First-principles data

According to LAK with a full core hole on r²SCAN geometries, an O atom (neighbours Ga at 1.84 Å (which has 3 O), Zn at 1.95 Å (5 O), Zn at 1.98 Å (5 O); 2.53 Å from the defect) at an O vacancy (charge 0; the missing O was bonded to 1 In, 1 Ga and 2 Zn; nearest metals Ga at 1.5 Å, Zn at 1.7 Å, In at 2.3 Å, Zn at 2.6 Å and Zn at 3.3 Å) in amorphous InGaZnO4 (1 eV broadening, energy scale calibrated to ZnO's measured peak) (remark: such values missed their lab check; a learned potential made the glass) has an O K-edge absorption onset at a cross section of 0.25 Mb of 531.66 eV, an absorption-weighted mean photon energy ⟨E⟩ at the O K edge from 528 to 548 eV of 538.71 eV, an O K-edge XAS peak position (1st of 5 peaks) of 534.7 eV, an energy of the 2nd of 5 maxima in the oxygen K-edge X-ray absorption spectrum of 536.2 eV, an O K-edge XAS peak energy E_peak (3rd of 5) of 538.1 eV and an energy of the 4th of 5 peaks in the oxygen K-edge X-ray absorption spectrum of 541.4 eV.

According to r²SCAN with a full core hole, the mean spectrum of 8 random O atoms in amorphous In-Ga-Zn oxide (In:Ga:Zn = 1:3:2) (defect-free, quenched sample 1, 1 eV broadening, energy scale calibrated to ZnO's measured peak) (remark: such values missed their lab check; a learned potential made the glass) has an O K-edge absorption onset at a cross section of 0.25 Mb of 532.17 eV, an absorption-weighted mean photon energy ⟨E⟩ at the O K edge from 528 to 548 eV of 538.76 eV, an O K-edge XAS peak position (1st of 2 peaks) of 534.9 eV and an energy of the 2nd of 2 maxima in the oxygen K-edge X-ray absorption spectrum of 539.9 eV.

According to r²SCAN with half a core hole, an O atom (neighbours Zn at 1.99 Å (which has 4 O), Zn at 2.01 Å (4 O), Zn at 2.11 Å (4 O), In at 2.18 Å (6 O)) in amorphous In-Ga-Zn-O (In:Ga:Zn = 1:1:4) (defect-free, melt-quenched sample 4, broadened by 1 eV, energy scale aligned to the experimental peak of ZnO) (remark: such values missed their lab check; a learned potential made the glass) has an O K-edge absorption onset at a cross section of 0.25 Mb of 531.79 eV, an absorption-weighted mean photon energy ⟨E⟩ at the O K edge from 528 to 548 eV of 538.36 eV, an O K-edge XAS peak position (1st of 2 peaks) of 535.7 eV and an energy of the 2nd of 2 maxima in the oxygen K-edge X-ray absorption spectrum of 543.9 eV.

At the r²SCAN with half a core hole level, an O atom (neighbours Zn at 1.93 Å (which has 4 O), In at 2.07 Å (5 O), In at 2.12 Å (5 O)) in amorphous In-Ga-Zn oxide (In:Ga:Zn = 5:1:6) (defect-free, quenched sample 4, 1 eV broadening, energy scale calibrated to ZnO's measured peak) (remark: such values missed their lab check; a learned potential made the glass) shows an O K-edge absorption onset at a cross section of 0.25 Mb of 531.19 eV, an absorption-weighted mean photon energy ⟨E⟩ at the O K edge from 528 to 548 eV of 538.50 eV, an O K-edge XAS peak position (1st of 3 peaks) of 533.2 eV, an energy of the 2nd of 3 maxima in the oxygen K-edge X-ray absorption spectrum of 538.0 eV and an O K-edge XAS peak energy E_peak (3rd of 3) of 545.6 eV.

According to LAK with a full core hole on r²SCAN geometries, an O atom (neighbours In at 2.11 Å (which has 5 O), In at 2.18 Å (5 O), In at 2.28 Å (5 O), In at 2.46 Å (6 O)) in amorphous indium zinc oxide with an atomic In:Zn ratio of 1:1 (defect-free, melt-quenched sample 3, broadened by 1 eV, energy scale aligned to the experimental peak of ZnO) (remark: such values missed their lab check; a learned potential made the glass) has an O K-edge absorption onset at a cross section of 0.25 Mb of 531.51 eV, an absorption-weighted mean photon energy ⟨E⟩ at the O K edge from 528 to 548 eV of 537.65 eV, an O K-edge XAS peak position (1st of 2 peaks) of 533.4 eV and an energy of the 2nd of 2 maxima in the oxygen K-edge X-ray absorption spectrum of 544.9 eV.

According to LAK with a full core hole on r²SCAN geometries, an O atom (neighbours Ga at 1.86 Å (which has 5 O), Zn at 1.98 Å (4 O), Zn at 2.16 Å (5 O), In at 2.21 Å (5 O)) in amorphous In-Ga-Zn-O (In:Ga:Zn = 3:1:2) (defect-free, melt-quenched sample 2, broadened by 1 eV, energy scale aligned to the experimental peak of ZnO) (remark: such values missed their lab check; a learned potential made the glass) has an O K-edge absorption onset at a cross section of 0.25 Mb of 532.05 eV, an absorption-weighted mean photon energy ⟨E⟩ at the O K edge from 528 to 548 eV of 538.57 eV, an O K-edge XAS peak position (1st of 3 peaks) of 534.7 eV, an energy of the 2nd of 3 maxima in the oxygen K-edge X-ray absorption spectrum of 537.6 eV and an O K-edge XAS peak energy E_peak (3rd of 3) of 540.3 eV.

According to r²SCAN with a full core hole, an O atom (neighbours Ga at 1.97 Å (which has 5 O), In at 2.10 Å (5 O), In at 2.29 Å (5 O), In at 2.33 Å (5 O)) in amorphous indium gallium oxide with an atomic In:Ga ratio of 1:1 (quenched structure 1 without defects, reorganized into a lower-energy form, spectrum broadened by 1 eV, energy scale aligned using the measured ZnO peak) (remark: such values missed their lab check; a learned potential made the glass) has an O K-edge absorption onset at a cross section of 0.25 Mb of 531.74 eV, an absorption-weighted mean photon energy ⟨E⟩ at the O K edge from 528 to 548 eV of 538.35 eV, an O K-edge XAS peak position (1st of 4 peaks) of 533.0 eV, an energy of the 2nd of 4 maxima in the oxygen K-edge X-ray absorption spectrum of 535.0 eV, an O K-edge XAS peak energy E_peak (3rd of 4) of 537.1 eV and an energy of the 4th of 4 peaks in the oxygen K-edge X-ray absorption spectrum of 539.5 eV.

At the r²SCAN with a full core hole level, an O atom (neighbours Zn at 1.95 Å (which has 5 O), Zn at 1.99 Å (4 O), In at 2.10 Å (5 O), Zn at 2.12 Å (4 O)) in amorphous In-Ga-Zn-O (In:Ga:Zn = 1:1:2) (defect-free, melt-quenched sample 3, broadened by 1 eV, energy scale aligned to the experimental peak of ZnO) (remark: such values missed their lab check; a learned potential made the glass) shows an O K-edge absorption onset at a cross section of 0.25 Mb of 532.00 eV, an absorption-weighted mean photon energy ⟨E⟩ at the O K edge from 528 to 548 eV of 538.53 eV, an O K-edge XAS peak position (1st of 3 peaks) of 534.6 eV, an energy of the 2nd of 3 maxima in the oxygen K-edge X-ray absorption spectrum of 539.3 eV and an O K-edge XAS peak energy E_peak (3rd of 3) of 545.7 eV.

At the LAK with a full core hole on r²SCAN geometries level, an O atom (neighbours Zn at 1.88 Å (which has 3 O), Zn at 2.06 Å (4 O), Zn at 2.06 Å (4 O), In at 2.19 Å (6 O)) in amorphous indium zinc oxide with an atomic In:Zn ratio of 1:3 (defect-free, melt-quenched sample 4, broadened by 1 eV, energy scale aligned to the experimental peak of ZnO) (remark: such values missed their lab check; a learned potential made the glass) shows an O K-edge absorption onset at a cross section of 0.25 Mb of 531.89 eV, an absorption-weighted mean photon energy ⟨E⟩ at the O K edge from 528 to 548 eV of 538.38 eV, an O K-edge XAS peak position (1st of 3 peaks) of 533.5 eV, an energy of the 2nd of 3 maxima in the oxygen K-edge X-ray absorption spectrum of 536.4 eV and an O K-edge XAS peak energy E_peak (3rd of 3) of 546.0 eV.

According to LAK with a full core hole on r²SCAN geometries, an O atom (neighbours Ga at 1.95 Å (which has 4 O), In at 2.15 Å (5 O), In at 2.18 Å (5 O), In at 2.25 Å (6 O)) in amorphous In-Ga-Zn-O (In:Ga:Zn = 3:1:1) (defect-free, melt-quenched sample 4, broadened by 1 eV, energy scale aligned to the experimental peak of ZnO) (remark: such values missed their lab check; a learned potential made the glass) has an O K-edge absorption onset at a cross section of 0.25 Mb of 532.13 eV, an absorption-weighted mean photon energy ⟨E⟩ at the O K edge from 528 to 548 eV of 538.55 eV, an O K-edge XAS peak position (1st of 3 peaks) of 533.5 eV, an energy of the 2nd of 3 maxima in the oxygen K-edge X-ray absorption spectrum of 536.5 eV and an O K-edge XAS peak energy E_peak (3rd of 3) of 538.4 eV.

At the LAK with a full core hole on r²SCAN geometries level, an O atom (of a hydroxyl; neighbours In at 2.16 Å (which has 6 O), In at 2.17 Å (6 O), In at 2.38 Å (5 O); H at 1.003 Å; 1.0 Å from the defect) at interstitial H (charge +1; as a hydroxyl; nearest metals Zn at 2.4 Å, In at 2.7 Å, In at 2.9 Å, In at 2.9 Å and In at 2.9 Å) in amorphous In-Ga-Zn oxide (In:Ga:Zn = 5:1:3) (1 eV broadening, energy scale calibrated to ZnO's measured peak) (remark: such values missed their lab check; a learned potential made the glass; includes a lasting rearrangement of the glass) shows an O K-edge absorption onset at a cross section of 0.25 Mb of 533.02 eV, an absorption-weighted mean photon energy ⟨E⟩ at the O K edge from 528 to 548 eV of 539.75 eV, an O K-edge XAS peak position (1st of 3 peaks) of 534.2 eV, an energy of the 2nd of 3 maxima in the oxygen K-edge X-ray absorption spectrum of 540.2 eV and an O K-edge XAS peak energy E_peak (3rd of 3) of 547.0 eV.

According to r²SCAN with half a core hole, the mean spectrum of 8 random O atoms in amorphous In-Ga-Zn-O (In:Ga:Zn = 2:1:2) (defect-free, melt-quenched sample 1, broadened by 1 eV, energy scale aligned to the experimental peak of ZnO) (remark: such values missed their lab check; a learned potential made the glass) has an O K-edge absorption onset at a cross section of 0.25 Mb of 531.74 eV, an absorption-weighted mean photon energy ⟨E⟩ at the O K edge from 528 to 548 eV of 538.80 eV, an O K-edge XAS peak position (1st of 2 peaks) of 535.1 eV and an energy of the 2nd of 2 maxima in the oxygen K-edge X-ray absorption spectrum of 537.8 eV.

At the r²SCAN with a full core hole level, an O atom (neighbours Zn at 1.97 Å (which has 4 O), Zn at 2.01 Å (5 O), Zn at 2.05 Å (5 O), In at 2.10 Å (6 O)) in amorphous In-Ga-Zn-O (In:Ga:Zn = 1:3:6) (defect-free, melt-quenched sample 1, broadened by 1 eV, energy scale aligned to the experimental peak of ZnO) (remark: such values missed their lab check; a learned potential made the glass) shows an O K-edge absorption onset at a cross section of 0.25 Mb of 531.79 eV, an absorption-weighted mean photon energy ⟨E⟩ at the O K edge from 528 to 548 eV of 538.74 eV, an O K-edge XAS peak position (1st of 3 peaks) of 534.6 eV, an energy of the 2nd of 3 maxima in the oxygen K-edge X-ray absorption spectrum of 538.9 eV and an O K-edge XAS peak energy E_peak (3rd of 3) of 545.7 eV.

According to LAK with a full core hole on r²SCAN geometries, the mean spectrum of 32 random O atoms in amorphous In-Ga oxide (In:Ga = 3:1) (defect-free, 1 eV broadening, energy scale calibrated to ZnO's measured peak) (remark: such values missed their lab check; a learned potential made the glass) has an O K-edge absorption onset at a cross section of 0.25 Mb of 531.75 eV, an absorption-weighted mean photon energy ⟨E⟩ at the O K edge from 528 to 548 eV of 538.32 eV, an O K-edge XAS peak position (1st of 2 peaks) of 533.7 eV and an energy of the 2nd of 2 maxima in the oxygen K-edge X-ray absorption spectrum of 537.8 eV.

According to r²SCAN with half a core hole, an O atom (neighbours Zn at 1.89 Å (which has 4 O), In at 2.04 Å (5 O), In at 2.05 Å (5 O)) in amorphous In-Ga-Zn-O (In:Ga:Zn = 4:2:3) (defect-free, melt-quenched sample 3, broadened by 1 eV, energy scale aligned to the experimental peak of ZnO) (remark: such values missed their lab check; a learned potential made the glass) has an O K-edge absorption onset at a cross section of 0.25 Mb of 531.38 eV, an absorption-weighted mean photon energy ⟨E⟩ at the O K edge from 528 to 548 eV of 538.60 eV, an O K-edge XAS peak position (1st of 6 peaks) of 533.2 eV, an energy of the 2nd of 6 maxima in the oxygen K-edge X-ray absorption spectrum of 535.4 eV, an O K-edge XAS peak energy E_peak (3rd of 6) of 538.3 eV and an energy of the 4th of 6 peaks in the oxygen K-edge X-ray absorption spectrum of 539.9 eV.